TlPrCdSe3 [Cmcm] was studied in MACE-MPA-0 (machine-learned potential), where its mean atomic volume equals 31.2 A^3/atom.
tetragonal Cu2HgSnTe4 [I-42m, no. 121] was studied in r2SCAN, where its mean atomic volume equals 30.3 A^3/atom.
Within r2SCAN, Sr2Ca2MgCdP4 [Cm] (+2% uniaxial strain along [100]) is found to have a mean atomic volume of 25.2 A^3/atom.
orthorhombic K4Li2AlGaP4 [I222, no. 23] (under 4 GPa) was studied in PET-MAD-S 1.6 (machine-learned potential), where its mean atomic volume equals 20.7 A^3/atom.